First-principles data

| Compound | System | Functional | Result |
|---|---|---|---|
| gaseous LaCl3(C2H4)⁻ | doublet, anion of: trichloro(ethylene)lanthanum | ωB97X-D3(BJ) | minimum La–Cl distance between central atom and ligand 2.686 angstrom; longest La–Cl distance from the central atom to a ligand 2.700 angstrom; minimum La–C distance between central atom and ligand 2.665 angstrom; longest La–C distance from the central atom to a ligand 2.678 angstrom; smallest C2H4-La-Cl angle 105 degrees; largest C2H4-La-Cl angle 108 degrees |
| gaseous LaCl3(thf) | thf: tetrahydrofuran | PBE0-D3(BJ) | shortest centre–ligand La–Cl bond length 2.606 angstrom; r_max(La–Cl), central atom to ligand 2.617 angstrom; R(La-O), central atom-ligand 2.452 angstrom; intrinsic atomic orbital (IAO) charge of the central La atom 1.14 e; central-atom La charge from Bader charge analysis 2.12 e |
| gaseous LaCl3⁺ | doublet, cation of: lanthanum trichloride | ωB97X-D3(BJ) | minimum La–Cl distance between central atom and ligand 2.493 angstrom; longest La–Cl distance from the central atom to a ligand 2.663 angstrom; Cl-La-Cl bond angle (min.) 59 degrees; maximum bond angle θ(Cl-La-Cl) 110 degrees |